DFT results

Within PBEsol, Ag3As in #185 is found to have a volume of 17.7 Å³/atom.

A free-standing 2D crystal of MgI2 (-0.8% uniaxial strain in its plane, at right angles to a shortest lattice vector) was studied in vdW-DF-cx, where its computed band gap equals 3.69 eV.

In4PAs3 in P-43m (+1.6% uniaxial strain along [111]) was studied in PET-OMAD-S (machine-learned potential) (remark: without LO-TO splitting), where its top optical phonon equals 293 cm-1.

In4Te2SeS in #156 (-0.5% uniaxial strain along [11-20]) was studied in PET-OMat-S+D3(BJ) (machine-learned potential), where its volume equals 31.4 Å³/atom.